Simulation summary

formula	symmetry	system	theory	remark	formation energy [eV]
TaNb6MoC4	P3m1	neutral Nb monovacancy (site 5 of 6), 48 atoms per supercell, pure elements as reference	HSE	doubtful: it includes the strain energy of another functional's geometry	5.52
MgZn6O7	Imm2	neutral Zn monovacancy (site 1 of 3), 28 atoms per supercell, pure elements as reference	SCAN+rVV10	doubtful: it includes the strain energy of another functional's geometry	6.18
SrSc2In3	P4/mmm	neutral antisite Sc on the In sublattice (13-fold site), 24 atoms per supercell, pure elements as reference	PET-MAD-S 1.6 (machine-learned potential)	-	1.44
WPd12In3	P4/mmm	neutral Pd monovacancy (site 3 of 5), 32 atoms per supercell, pure elements as reference	rMS-RPBEl	doubtful: it includes the strain energy of another functional's geometry	1.37
LaRh2P2	P3221	neutral La vacancy, 30-atom cell, from the pure elements	HSE	doubtful: it includes the strain energy of another functional's geometry	3.97
LiRuF6	P312	neutral Li interstitial, 24-atom cell, from the pure elements	r²SCAN	-	-4.53
AgIn2	Fm-3m	neutral N interstitial defect, 24-atom supercell, In-rich conditions	PET-OMAD-S (machine-learned potential)	-	2.12
Gd2SCl4	C2/c	neutral antisite Cl on the S sublattice, 28 atoms per supercell, pure elements as reference	r²SCAN	doubtful: it includes the strain energy of another functional's geometry	0.50